| formula | space group | functional | calculated energy gap [eV] |
|---|---|---|---|
| Cd3Se2Te | Imm2, #44 | DFT-HSE06 | 1.3 |